Simulation summary

fcc Fe
functional: DFT-LDA
density of states within about 0.4 eV of the Fermi level: 1.825 states/eV per atom
spin polarisation near the Fermi level: -13.22 %
largest spin moment on one atom: 2.412 μB
measured: ordered moment 0.7 μB (γ (fcc), for Fe, approximate, metastable γ-Fe at low temperature)

Zr3Zn3N (Fd-3m, #227)
functional: MGGAC
density of states within about 0.4 eV of the Fermi level: 0.601 states/eV per atom